We ran r²SCAN on a Ga atom (bonded to 3 O and 1 H; to 4 O without the defect; 1.74 Å from the defect) at an O vacancy holding one H (charge +1; as H on metal; the missing O was bonded to 2 Ga and 1 Zn; nearest metals Ga at 2.0 Å, Ga at 2.0 Å, Zn at 2.6 Å, Ga at 3.1 Å and Ga at 3.3 Å) in a-GaZnO (Ga:Zn = 5:1) (remark: not checked against measurements; a learned potential made the glass; without the cell's charged background, about 0.2 eV higher per unit of positive charge; with the core hole its sign may differ) and found that its Ga 1s binding energy shift in the initial-state approximation, relative to the Ga mean in the pristine film is 0.86 eV and its Ga 1s BE shift (initial state only, same atom, defective minus pristine) is 0.72 eV.
We ran r²SCAN on a Ga atom (bonded to 4 O; 3.29 Å from the defect) at interstitial H (charge +1; as a hydroxyl; nearest metals Zn at 2.3 Å, Ga at 2.4 Å, Zn at 2.5 Å, Ga at 2.6 Å and Zn at 3.1 Å) in amorphous mixed oxide of indium, gallium and zinc in the atomic proportions 1:1:4 (remark: not checked against measurements; a learned potential made the glass; includes a lasting rearrangement of the glass; without the cell's charged background, about 0.2 eV higher per unit of positive charge; with the core hole its sign may differ) and found that its Ga 1s binding energy shift in the initial-state approximation, relative to the Ga mean in the pristine film is -0.14 eV and its Ga 1s BE shift (initial state only, same atom, defective minus pristine) is -0.01 eV.
We ran r²SCAN on a Ga atom (neighbours O at 1.85, 1.93, 2.02 and 2.14 Å; H at 1.60 Å; nearest metal Zn at 2.77 Å; 1.6 Å from the defect) at an O vacancy with one H 3.7 Å away (charge -1; as H on metal; the missing O was bonded to 1 Ga and 3 Zn; the metals nearest to the vacant site are Ga at 1.3 Å, Ga at 1.7 Å, Zn at 2.3 Å, Zn at 3.3 Å and Zn at 3.4 Å) in amorphous mixed oxide of indium, gallium and zinc in the atomic proportions 1:3:6 (remark: not checked against measurements; a learned potential made the glass; metals trap two of the electrons, and in HSE06 such forms are almost never as stable as charge +1; without the cell's charged background, about 0.2 eV higher per unit of positive charge; with the core hole its sign may differ) and found that its Ga 1s binding energy shift in the initial-state approximation, relative to the Ga mean in the pristine film is 0.26 eV and its Ga 1s BE shift (initial state only, same atom, defective minus pristine) is 0.12 eV.
When a Ga atom (bonded to 4 O; 3.10 Å from the defect) at interstitial H (charge -1; as H on metal; nearest metals Zn at 1.7 Å, Zn at 1.7 Å, Ga at 2.5 Å, Ga at 3.1 Å and Ga at 3.3 Å) in a-GaZnO (Ga:Zn = 2:1) is calculated with r²SCAN (remark: not checked against measurements; a learned potential made the glass; usually not the lowest form at this charge; includes a lasting rearrangement of the glass; without the cell's charged background, about 0.2 eV higher per unit of positive charge; with the core hole its sign may differ), the Ga 1s binding energy shift in the initial-state approximation, relative to the Ga mean in the pristine film is 0.06 eV and the Ga 1s BE shift (initial state only, same atom, defective minus pristine) is -0.28 eV.
When a Ga atom (bonded to 5 O; 3.69 Å from the defect) at an O vacancy (charge 0; the missing O was bonded to 2 In and 1 Ga; nearest metals In at 1.6 Å, Ga at 1.6 Å, In at 2.3 Å, In at 3.2 Å and Ga at 3.5 Å) in amorphous In-Ga oxide (In:Ga = 3:1) is calculated with r²SCAN (remark: not checked against measurements; a learned potential made the glass; with the core hole its sign may differ), the Ga 1s binding energy shift in the initial-state approximation, relative to the Ga mean in the pristine film is 0.15 eV and the Ga 1s BE shift (initial state only, same atom, defective minus pristine) is -0.02 eV.
When a Ga atom (bonded to 4 O; 3.25 Å from the defect) at an O vacancy (charge 0; the missing O was bonded to 2 Ga and 1 Zn; nearest metals Ga at 1.2 Å, Ga at 1.6 Å, Zn at 2.1 Å, Zn at 2.8 Å and Ga at 3.2 Å) in a-GaZnO (Ga:Zn = 1:1) is calculated with r²SCAN (remark: not checked against measurements; a learned potential made the glass; with the core hole its sign may differ), the Ga 1s binding energy shift in the initial-state approximation, relative to the Ga mean in the pristine film is 0.29 eV and the Ga 1s BE shift (initial state only, same atom, defective minus pristine) is -0.13 eV.
When a Ga atom (bonded to 4 O; 3.76 Å from the defect) at interstitial H (charge +1; as a hydroxyl; nearest metals Ga at 2.4 Å, Ga at 2.4 Å, In at 2.8 Å, In at 2.9 Å and Ga at 3.0 Å) in a-InGaO (In:Ga = 1:1) is calculated with r²SCAN (remark: not checked against measurements; a learned potential made the glass; includes a lasting rearrangement of the glass; without the cell's charged background, about 0.2 eV higher per unit of positive charge; with the core hole its sign may differ), the Ga 1s binding energy shift in the initial-state approximation, relative to the Ga mean in the pristine film is -0.08 eV and the Ga 1s BE shift (initial state only, same atom, defective minus pristine) is 0.03 eV.
We ran r²SCAN on a Ga atom (bonded to 4 O; 3.87 Å from the defect) at an O vacancy holding one H (charge +1; as H on metal; the missing O was bonded to 3 Ga; nearest metals Ga at 1.5 Å, Ga at 1.9 Å, Ga at 3.4 Å, Ga at 3.6 Å and Ga at 3.6 Å) in a-InGaO (In:Ga = 1:5) (remark: not checked against measurements; a learned potential made the glass; includes a lasting rearrangement of the glass; without the cell's charged background, about 0.2 eV higher per unit of positive charge; with the core hole its sign may differ) and found that its Ga 1s binding energy shift in the initial-state approximation, relative to the Ga mean in the pristine film is 0.37 eV and its Ga 1s BE shift (initial state only, same atom, defective minus pristine) is 0.12 eV.